Calculated properties

[hybrid DFT (HSE06)] CoAu3 (P4/mmm) (remark: not the ground state): total magnetic moment per atom = 0.61 μB/atom
[hybrid DFT (HSE06)] ε-Bi2O3 (Pccn): calculated energy band gap = 3.27 eV; vs experiment: Bi2O3 (phase not stated): band gap 2.8 eV (n-type)
[hybrid DFT (HSE06)] AlBP2 (Pmn21): calculated minimum vertical band gap = 1.405 eV
[HISS] ZrPSe (Immm): electronic density of states near the Fermi level (within about 0.2 eV) = 0.120 states/eV per atom
[DFT (r2SCAN)] Au6Bi3Te2Se (Cm), in the Au6Sb3Te2Se lattice: electronic density of states near the Fermi level (within about 0.4 eV) = 0.359 states/eV per atom
[DFT-PBEsol] HfCuPd3Zn (R3m): electronic density of states near the Fermi level (within about 0.2 eV) = 0.508 states/eV per atom
[DFT (r2SCAN)] ScAgGa (P-6m2), -0.75% uniaxial strain along [1-100]: lowest q = 0 optical phonon frequency ν_opt (minus sign if imaginary) = 94.99 1/cm
[DFT-PBEsol] SrCaMn4P4 (Cmmm): formation enthalpy = -0.83 eV atom⁻¹
[SevenNet-l3i5 (machine-learned potential)] Ba2GaSn (Amm2) (remark: without LO-TO splitting): ω_max(Γ) = 123 1/cm
[PET-OMAD-S (machine-learned potential)] Ti2VMoN4 (P-6m2): lowest q = 0 optical phonon frequency ν_opt (minus sign if imaginary) = 145.4 1/cm
[DFT (r2SCAN)] CaCuSiGe2 (I4mm): basal-plane resistivity due to electron-phonon scattering at 300 K = 13.14 μΩ-cm, c-axis ρe-ph at 300 K = 67.00 μΩ-cm, EPC constant λ = 0.490, electron mean free path λ (300 K) = 11.76 nm
[DFT (LDA)] TiTaSi (P4/nmm): electronic density of states near the Fermi level (within about 0.2 eV) = 0.555 states/eV per atom
[DFT (r2SCAN)] Fe3Cu (I4/mmm): total magnetic moment per atom = 2.11 μB/atom
[DFT (r2SCAN)] NbP4 (C2/c): volume per atom = 17.4 Å^3/atom
[PET-OMAD-S (machine-learned potential)] C2H3AuClN (P21/m) (remark: doubtful: it includes the strain energy of another functional's geometry): formation enthalpy = -0.05 eV atom⁻¹
[r²SCAN+SOC] MgSc2Ta (Cmmm) (remark: doubtful: it includes the strain energy of another functional's geometry): formation enthalpy = 0.04 eV atom⁻¹